crystal & symmetry & system & theory & remark & isotropic ⁹¹Zr hyperfine coupling a [MHz] \\
\hline
monoclinic zirconium(IV) oxide & P2_1/c & aluminum–chlorine defect pair (AlZr–ClO), charge -1, spin 1/2, on the O site with 3 Zr at a mean 2.09 Å, about C1 symmetry, nucleus: Zr with 7 O at 2.03 to 2.33 Å, 3.96 Å from the atom with the most spin & HSE06 & hardly checked against measurements for such a metal; much of the isotropic part may be the PAW potential's error; the isotropic part is numerically unsure by about 3 MHz; the orbital term is left out, and may be large; the isotropic part lacks core polarization & 5.40 \\